Simulation summary

orthorhombic PbTe (space group Cmcm, #63)
functional: r2SCAN+rVV10
shortest Pb–Te bond length: 3.01 Å

monoclinic Sc$_{6}$N$_{5}$ (space group C2/m, #12)
functional: r²SCAN
shortest Sc–N bond length: 2.16 Å

TlAgGeBr4 (space group P21/m)
functional: r2SCAN+rVV10
shortest Ge–Br bond length: 2.50 Å
shortest Ag–Br bond length: 2.56 Å
shortest Tl–Br bond length: 3.23 Å

orthorhombic Co$_{2}$As (space group Amm2, #38)
functional: r²SCAN
shortest Co–As bond length: 2.23 Å

orthorhombic Ti$_{4}$BaO$_{9}$ (space group Pmmn, #59)
functional: r²SCAN
shortest Ti–O bond length: 1.75 Å
shortest Ba–O bond length: 2.84 Å

hexagonal PdNiAs (space group P-62m, #189)
functional: r²SCAN
shortest Ni–As bond length: 2.36 Å
shortest Pd–As bond length: 2.54 Å

monoclinic V$_{2}$CrTe$_{6}$ (space group C2/m, #12)
functional: r2SCAN+rVV10
shortest V–Te bond length: 2.65 Å
shortest Cr–Te bond length: 2.71 Å

Ba3Ga3TaSi2O14 (space group P321)
functional: r²SCAN
shortest Si–O bond length: 1.59 Å
shortest Ga–O bond length: 1.82 Å
shortest Ta–O bond length: 1.99 Å
shortest Ba–O bond length: 2.69 Å

chalcopyrite SnZnN$_{2}$
functional: r²SCAN
shortest Zn–N bond length: 2.05 Å
shortest Sn–N bond length: 2.07 Å

monoclinic SbAs$_{2}$ (space group C2/m, #12)
functional: r2SCAN+rVV10
distance between nearest arsenic atoms: 2.47 Å
shortest Sb–As bond length: 2.73 Å

zircon-type ErPO$_{4}$
functional: r²SCAN
shortest P–O bond length: 1.54 Å
shortest Er–O bond length: 2.28 Å

orthorhombic Hf$_{3}$CN$_{2}$ (space group Immm, #71)
functional: r²SCAN
shortest Hf–C bond length: 2.26 Å
shortest Hf–N bond length: 2.28 Å

rhombohedral La$_{4}$Ge$_{3}$S$_{12}$ (space group R3c, #161)
functional: r²SCAN
shortest Ge–S bond length: 2.20 Å
shortest La–S bond length: 2.90 Å

TlCaSeBr (space group R3m)
functional: r2SCAN+rVV10
shortest Ca–Se bond length: 2.90 Å
shortest Ca–Br bond length: 2.96 Å
shortest Tl–Se bond length: 3.09 Å

triclinic V$_{6}$Cu$_{2}$O$_{15}$ (space group P-1, #2)
functional: r2SCAN+U
shortest V–O bond length: 1.63 Å
shortest Cu–O bond length: 1.83 Å

orthorhombic Sc$_{4}$C$_{5}$ (space group Pbam, #55)
functional: r²SCAN
distance between nearest carbon atoms: 1.33 Å
shortest Sc–C bond length: 2.21 Å

trigonal Bi$_{2}$CaO$_{6}$ (space group P-31m, #162)
functional: r²SCAN
shortest Bi–O bond length: 2.11 Å
shortest Ca–O bond length: 2.41 Å

BaSrNiZn (space group R3m)
functional: r2SCAN+rVV10
shortest Ni–Zn bond length: 2.48 Å
shortest Sr–Zn bond length: 3.18 Å
shortest Ba–Ni bond length: 3.27 Å

monoclinic Al$_{9}$Rh$_{2}$ (space group P2$_{1}$/c, #14)
functional: r²SCAN
shortest Rh–Al bond length: 2.45 Å

rhombohedral GeSb$_{6}$Te$_{10}$ (space group R-3m, #166)
functional: r2SCAN+rVV10
shortest Ge–Te bond length: 2.98 Å
shortest Sb–Te bond length: 2.99 Å

rhombohedral AgSbS$_{3}$ (space group R-3, #148)
functional: r2SCAN+rVV10
shortest Ag–S bond length: 2.43 Å
shortest Sb–S bond length: 2.53 Å

2H delafossite CrCuO$_{2}$
functional: r2SCAN+U
shortest Cu–O bond length: 1.84 Å
shortest Cr–O bond length: 1.99 Å

SbPS (space group P1)
functional: r2SCAN+rVV10
shortest P–S bond length: 2.12 Å
distance between nearest phosphorus atoms: 2.23 Å
shortest Sb–S bond length: 2.46 Å

rhombohedral BiCO$_{3}$ (space group R-3m, #166)
functional: r2SCAN+rVV10
shortest C–O bond length: 1.28 Å
shortest Bi–O bond length: 2.53 Å